LaAuO3 (space group No. 57) was studied in r²SCAN, where its ΔH_f equals -2.1 eV atom⁻¹.
Within r²SCAN, the (10-12) surface of HoZnIn (space group P63/mmc) is found to have a work function of 3.7 eV.
Within r2SCAN+D4, GeSiTe3 (space group No. 2) is found to have an average volume per atom of 35 Å³ per atom.
The (100) facet of K3Hg8In3 (space group No. 71) was studied in r2SCAN+rVV10, where its surface energy σ equals 0.4 J/m^2.
Within r²SCAN, Y2InSe (space group No. 194) is found to have an average volume per atom of 27 Å³ per atom.
La4Ti3O12 (space group No. 148) was studied in r²SCAN, where its ΔH_f equals -3.6 eV atom⁻¹.
Within r²SCAN, the (100) surface of MnFeCo2 (space group P4/mmm) is found to have an O adsorption energy (r2SCAN) of -1.021 eV.
Interstitial O in Ca3Ga2Sn2 (space group Immm) was studied in r²SCAN, where its single-atom oxygen binding energy in the host equals 3.89 eV, its ΔV_rel(O_i) equals 7.9 Å^3 and its difference in total cell magnetic moment (with minus without one interstitial O atom) equals 0.00 μB.